Computed values

crystal  system  theory  remark  log10 VP (Pa, -75 °C)  log10 VP (Pa, -25 °C)  log10 VP (Pa, 25 °C)  T<sub>subl</sub> at p<sub>sat</sub> = 1 Torr [K]
solid Zn(Et)2  I41md phase, molecular solid, 2 formula units in each primitive cell  r²SCAN-D4//rev-vdW-DF2  the same calculation in rev-vdW-DF2 missed its lab check on differences between like compounds; melting and decomposition are ignored; this method overstates metal-organics' vapor pressures, on average over tenfold  -2.7  0.9  3.3  271